CoSi (space group P2_13) (B20 structure, relaxed tension in the [110] direction) was studied in DFT (r2SCAN), where its true tensile stress at 1% strain equals 3.28 GPa, its true tensile stress at 2.5% strain equals 7.82 GPa, its true tensile stress at 5% strain equals 14.4 GPa, its true tensile stress at 7.5% strain equals 19.6 GPa, its true tensile stress at 10% strain equals 23.7 GPa and its true tensile stress at 12.5% strain equals 26.3 GPa.

AlNi (space group Pm-3m) (under [210] uniaxial tensile stress) was studied in DFT-PBEsol, where its true tensile stress at 15% strain equals 12.6 GPa, its true tensile stress at 17.5% strain equals 14.1 GPa, its true tensile stress at 20% strain equals 15.4 GPa, its true tensile stress at 22.5% strain equals 17.3 GPa, its true tensile stress at 25% strain equals 19.0 GPa and its true tensile stress at 27.5% strain equals 20.9 GPa.

Within DFT-PBEsol, Ni (space group Fm-3m) (under [100] uniaxial tensile stress) (remark: past the first instability in PBEsol) is found to have a true tensile stress at 45% strain of 39.8 GPa.

Within DFT (r2SCAN), Ru (space group Fm-3m) (uniaxial strain ⊥ (100), zero transverse strain) (remark: run without spin, though a magnetic state lies lower at the highest stress) is found to have a true tensile stress at 1.2% strain of 5.79 GPa, a true tensile stress at 3% strain of 13.6 GPa and a true tensile stress at 6% strain of 25.2 GPa.

An ordered alloy with ruthenium at a site fraction x = 1/16 on the tungsten sublattice of W (space group Im-3m) (charge-neutral W15Ru cell with Pm-3m symmetry, uniaxial tensile loading along [100], all other stress components relaxed to zero) was studied in RPBE, where its true tensile stress at 1% strain equals 3.50 GPa, its true tensile stress at 2.5% strain equals 8.25 GPa, its true tensile stress at 5% strain equals 14.9 GPa, its true tensile stress at 7.5% strain equals 20.0 GPa, its true tensile stress at 10% strain equals 23.0 GPa and its true tensile stress at 12.5% strain equals 23.8 GPa.

Within DFT (r2SCAN), CZr (space group Fm-3m) (under [110] uniaxial tensile stress) is found to have a true tensile stress at 1% strain of 3.99 GPa, a true tensile stress at 2.5% strain of 9.71 GPa, a true tensile stress at 5% strain of 18.4 GPa, a true tensile stress at 7.5% strain of 26.0 GPa, a true tensile stress at 10% strain of 32.5 GPa and a true tensile stress at 12.5% strain of 38.1 GPa.

Co (space group P6_3/mmc) (uniaxial strain ⊥ (10-10), zero transverse strain) was studied in DFT-PBEsol (remark: past the first instability in PBEsol), where its true tensile stress at 33% strain equals 38.1 GPa and its true tensile stress at 36% strain equals 37.1 GPa.

Within RPBE, Al3Ti (space group I4/mmm) (D0₂₂, uniaxial tension along [100], other stresses relaxed) is found to have a true tensile stress at 12.8% strain of 16.0 GPa, a true tensile stress at 13.1% strain of 16.0 GPa, a true tensile stress at 13.4% strain of 15.5 GPa, a true tensile stress at 13.8% strain of 9.12 GPa and a true tensile stress at 15% strain of 6.13 GPa.